Simulation summary

According to DFT (r2SCAN), SrAg₂In₂ in C2/m has a plasma energy of 4.86 eV, a v_F,rms of 7.99 ×10⁵ m/s, a figure of merit ρ_0λ of 18.1 ×10⁻¹⁶ Ω m², a minimum unscreened plasma frequency of 4.60 eV, a largest principal plasma frequency of 5.27 eV and a resistivity × MFP along the best axis of 16.6 ×10⁻¹⁶ Ω m².